DFT results

adsorbate-free Ta(110), surface Ta atom (bonded to 2 H and 10 Ta, and to 2 C of the adsorbate; 0.2 Å above the adsorbate-free surface's top heavy atom) beside reacted C2H4 (split into C2H2 (on Ta) and 2 × H (on Ta)), coverage = 0.81/nm2
functional: PBEsol ΔSCF on r2SCAN+rVV10 geometries
remark: other products may be lower
Ta 4f7/2 binding energy (referenced to the Fermi level, calibrated to one measured line): 22.32 eV
binding energy offset of the tantalum 4f7/2 photoemission peak from the substrate's own peak: 0.75 eV